First-principles data

Compound & Symmetry & System & Functional & Remark & Result & experiment \\
\hline
NaBiO2 & C2/c & - & r2SCAN+rVV10 & - & mass per unit volume 7.25 g/cm^3; formation energy with respect to competing phases -34 meV atom⁻¹; cohesive energy of the solid 3.87 eV/atom & - \\
Sr$_2$AgHg$_2$V$_3$O$_{12}$ & I4$_1$/acd & (1 1 0) face & DFT-r2SCAN & perhaps lowered by a distortion & surface formation energy 0.97 J/m^2 & - \\
Rb$_2$PbUO$_6$ & Fm$\bar{3}$m & (2 1 0) face & DFT-r2SCAN & may be polar & surface formation energy 0.84 J/m^2 & - \\
Cs$_2$CuVTe$_3$S & P$\bar{1}$ & - & DFT-r2SCAN & - & heat of formation -0.90 eV/atom & - \\
zinc metaborate & No. 82 & temperature: 300 & Boltzmann equation in r2SCAN & - & avg. lattice thermal conductivity (LTC) at 300 K with the r2SCAN meta-GGA 28.6 W/m·K; lattice thermal conductivity along the least conductive direction at 300 K (BTE, r2SCAN) 28.31 W/m·K; max/min LTC anisotropy at 300 K (DFT-r2SCAN + BTE) 1.03; mean relative phonon linewidth at 300 K (BTE, r2SCAN) 0.98 %; Wigner coherence term as a fraction of the total lattice thermal conductivity at 300 K (r2SCAN, Boltzmann transport) 0.76 % & - \\
LiGa$_2$ & Imma & - & DFT-r2SCAN & - & mass per unit volume 4.72 g/cm^3; cohesive energy of the solid 2.69 eV/atom; density of states at the Fermi energy 0.22 per eV per atom & - \\
Gd4Al4O11 & Pm & - & Boltzmann equation in r2SCAN & without scattering by spins & max/min LTC anisotropy at 300 K (DFT-r2SCAN + BTE) 1.23; lattice thermal conductivity along the least conductive direction at 300 K (BTE, r2SCAN) 6.58 W/m·K; avg. lattice thermal conductivity (LTC) at 300 K with the r2SCAN meta-GGA 7.22 W/m·K & - \\
SbAs3O6 & P21 & - & DFT-r2SCAN & - & V/N 16.7 Å³ per atom & - \\
Y5C18P4 & P-3m1 & - & r2SCAN+rVV10 & - & net spin moment 0.00 Bohr magnetons per atom & - \\
Cs$_2$PdP$_2$ & Cmcm & (1 0 0) face & r2SCAN+rVV10 & perhaps lowered by a distortion & surface formation energy 0.42 J/m^2 & - \\
LiScTiB$_6$ & P6mm & - & DFT-r2SCAN & - & V/N 9.2 Å³ per atom & - \\
NbRhGe & F$\bar{4}$3m & temperature: 300, grain: 20 & Boltzmann equation in PET-MAD, on a structure that the potential relaxed and DFT didn't & - & orientationally averaged κ$_{ph}$ at T = 300 K from the BTE with MLIP force constants 31.92 W/m·K; lattice thermal conductivity (LTC) along the highest-LTC direction, MLFF-based BTE, 300 K 31.92 W/m·K; MLIP-BTE phonon thermal conductivity at 300 K, minimised over all directions 31.92 W/m·K; lattice thermal conductivity anisotropy ratio κ$_{max}$/κ$_{min}$ at 300 K (BTE, machine-learned potential) 1.00; mean phonon thermal conductivity κ$_{ph}$ at 300 K for isotopically pure material (Boltzmann transport, machine-learned force field) 33.83 W/m·K; mean relative phonon linewidth at 300 K (BTE, machine-learning potential) 0.29 % & - \\
MgHgSn2P4 & I-42m & (105) surface & r2SCAN+rVV10 & may be polar & surface formation energy 0.89 J/m^2 & - \\
Sc$_2$Cd$_2$O & P4/nmm & - & r2SCAN+rVV10 & - & V/N 18.6 Å³ per atom & - \\
YZrRh & Pnma & - & DFT-PBEsol & - & net spin moment 0.00 Bohr magnetons per atom & - \\
ZnAs$_2$Cl$_2$ & R$\bar{3}$m & - & HSE06+D3 & - & calculated minimum direct band gap 2.70 eV; mass per unit volume 4.24 g/cm^3; formation energy with respect to competing phases 60 meV atom⁻¹ & - \\
rhombohedral GeTe & - & - & G0W0 with spin-orbit coupling & - & calculated E$_{gap}$ 0.63 eV & optical gap = 0.8 eV (crystalline, approximate absorption edge, probably Burstein-shifted above the true gap) \\
Q-phase NaNbO$_3$ & - & - & DFT-r2SCAN & - & ε$_∞$ 4.91; lowest zone-center optical phonon frequency 62 cm^-1; highest Γ-point phonon frequency including LO–TO splitting 917 cm^-1; average frequency of the IR-active modes 76 cm^-1 & - \\
Tl$_2$Pb$_2$O$_3$ & C2/c & - & DFT-r2SCAN & - & V/N 22.7 Å³ per atom & - \\
AlZr6N4 & Cmcm & - & DFT-r2SCAN & - & heat of formation -1.51 eV/atom & - \\
Cu$_5$NiGa$_2$S$_8$ & P$\bar{4}$2m & - & DFT-r2SCAN & - & heat of formation -0.51 eV/atom & - \\
Cs$_2$RuOs(CN)$_6$ & Fm$\bar{3}$m & - & DFT-r2SCAN & - & r2SCAN high-frequency relative permittivity 4.29 & - \\
TbCuO$_3$ & Pnma & u: 13.0, double counting: following, kelvin: 600 & r2SCAN+DMFT at 600 K with U = 13 eV & 4f levels left out & percentage of magnetic-ion-derived states at the poorer edge of the DMFT gap E$_g$, reported as 0 if E$_g$ is zero or set by a wide band 0.00 % & - \\
LiSi3As3 & Pbam & temperature: 300, mass of: Li, mass: 23.0 & Boltzmann equation in r2SCAN+rVV10, with Li's mass set to 23 & - & average lattice thermal conductivity at 300 K (BTE, r2SCAN) with the atomic mass of one element changed 3.87 W/m·K; lattice thermal conductivity along the most conductive direction at 300 K (BTE, r2SCAN, atomic mass of one element changed) 8.47 W/m·K; r2SCAN BTE phonon thermal conductivity κ$_{ph}$ in the direction of poorest heat conduction at 300 K, with one element assigned a different mass 1.02 W/m·K; r2SCAN-BTE phonon thermal conductivity anisotropy factor (highest/lowest direction) at 300 K after changing the atomic mass of one element 8.34; isotopically pure average lattice thermal conductivity at 300 K (r2SCAN, BTE, one element's mass changed) 3.96 W/m·K; mean phonon Γ/ω at 300 K (r2SCAN BTE, atomic mass of one species altered) 2.00 % & - \\